crystal & space group & system & method & remark & isotropic ¹⁷⁷Hf hyperfine coupling a [MHz] & axial ¹⁷⁷Hf hyperfine coupling b (A∥ = a + 2b) [MHz] \\
\hline
monoclinic hafnium(IV) oxide & P2$_1$/c & nitrogen–niobium defect pair (N$_{\mathrm{i}}$–Nb$_{\mathrm{Hf}}$), charge -1, spin 1/2, about C1 symmetry, nucleus: Hf with 7 O at 2.03 to 2.27 Å, 3.95 Å from the atom with the most spin & HSE06 & hardly checked against measurements for such a metal; this charge is never the stable one; the isotropic part lacks core polarization & 5.71 & 0.24 \\